Computed values

When a gold-for-tellurium substitution in β-tellurium trioxide (25% Au-doped) is calculated with MS-B86bl, the total spin magnetic moment of the cell is 1 μB and the maximum atom-resolved spin moment is 0.119 μB.
When a neutral mercury-on-arsenic antisite defect in Cs₂K₂HgAs₂ (#166) (28-site supercell) is calculated with r2SCAN+rVV10, the total spin magnetic moment of the cell is 1 μB and the maximum atom-resolved spin moment is 0.065 μB.
When Pt substituting for Ir in IrNi2 (I4/mmm) (20% Pt) is calculated with WC (remark: doubtful), the total spin magnetic moment of the cell is 0.000 μB and the maximum atom-resolved spin moment is 0.000 μB.
When Ba substituting for K in KNp2Se6 (Immm) (1 in 4) is calculated with GAM (remark: doubtful), the total spin magnetic moment of the cell is 26.98 μB.
We ran PBEsol on a chlorine-for-germanium substitution in FeSi-type RuGe (25% Cl-doped) and found that its total spin magnetic moment of the cell is 0.902 μB and its maximum atom-resolved spin moment is 0.209 μB.
When a carbon-for-nitrogen substitution in KTaN₂ (#122) (1/16 substitution) is calculated with r2SCAN+rVV10, the total spin magnetic moment of the cell is 1 μB and the maximum atom-resolved spin moment is 0.427 μB.
When Sb substituting for Se (next to 1 Li and 3 Zn) in LiTlZnSe2 (P3m1) (1 in 12) is calculated with DD-r2SCANH (remark: doubtful), the total spin magnetic moment of the cell is 0.500 μB and the maximum atom-resolved spin moment is 0.183 μB.
We ran r²SCAN on a neutral missing germanium atom (site 1 of 4) in ScMn₆GaGe₅ (#187) (39-site supercell) (remark: doubtful) and found that its total spin magnetic moment of the cell is 42.39 μB.